DFT results

formula & symmetry & method & remark & formation energy referenced to the Cm phases of BaSrTi$_2$O$_6$ and BaPbTi$_2$O$_6$ [meV per atom] \\
\hline
Ba$_2$SrPbTi$_4$O$_{12}$ & Cm, monoclinic & DFT-HSE06 & doubtful: it includes the strain energy of another functional's geometry & 0.845 \\